Simulation summary

formula & symmetry & case & method & remark & E$_{form}$ [eV] \\
\hline
β-Ge$_{3}$N$_{4}$ & P6$_{3}$/m, #176 & neutral N vacancy (site 1 of 2), 42-atom cell, Ge-rich & PET-OMat-S (machine-learned potential) & - & 2.1 \\
InGa$_{2}$SbBi$_{2}$ & P3m1, #156 & neutral Bi on the In site, 24-atom cell, from the pure elements & DFT-r2SCAN & - & 1.4 \\
Sc2AgTiN4 & P-6m2 & neutral Ti vacancy, 32-atom cell, from the pure elements & PET-OMAD-S (machine-learned potential) & - & 7.4 \\
In$_{2}$YAlN$_{4}$ & P3m1, #156 & neutral In vacancy (site 2 of 2), under +1.5% of biaxial strain in the (0001) plane (on the ordered crystal's own axes), 32-atom cell, from the pure elements & DFT-PBE & - & 5.7 \\
δ-Pd$_{2}$Al$_{3}$ & - & neutral Al on the Pd site, 30-atom cell, Pd-rich & MACE-MPA-0 (machine-learned potential) & - & 3.3 \\
rock-salt PbSe & - & neutral Se on the Pb site, 32-atom cell, Pb-rich & DFT-PBE & doubtful & 3.8 \\
Si$_{4}$Ge$_{3}$Sn & P3m1, #156 & neutral Si vacancy (next to 4 Si), 32-atom cell, from the pure elements & DFT (LDA) & - & 2.6 \\
delta3-MoN & - & neutral N vacancy (site 2 of 2), 32-atom cell, Mo-rich & DFT-r2SCAN & - & 1.3 \\